DFT results

Q: What does r²SCAN give for a near-interface O vacancy complexed with 2 H atoms at o-Hf0.5Zr0.5O2(100)/a-Al2O3 (distance from interface 1 into the amorphous Al2O3: 0.7 Å) (remark: one site in one model; not checked against measurements)?
A: The binding energy (positive if bound) relative to 2 separate atoms of interstitial H 5.4 Å into the amorphous Al2O3 (Fermi level at the CBM of orthorhombic Hf0.5Zr0.5O2) is 1.54 eV.